- ZrSnGe in Cmcm: r2SCAN (ρλ)_max (worst transport axis) 78.6 ×10⁻¹⁶ Ω m²
- monoclinic Mg16PtZn12 in #8: r2SCAN PDOS(E_F) of platinum 5d orbitals per eV per atom of Pt 0.13, PDOS(E_F) of zinc 3d orbitals per eV per atom of Zn 0.005